First-principles data

## Ti3Cu2Ga (P4/mmm, no. 123), (110) slab, 3.9 Å film
r2SCAN meta-GGA results
density of states within about 0.2 eV of the Fermi level: 1.392 states/eV per atom

## Mg4FeRh5 (P4/mmm)
GGA-PBEsol results
density of states within about 0.2 eV of the Fermi level: 0.580 states/eV per atom
spin polarisation near the Fermi level: 8.34 %
shear modulus (Hill average): 71.29 GPa
Young's modulus (Hill average): 183.1 GPa
elastic constant C11: 213.6 GPa
elastic constant C12: 114.9 GPa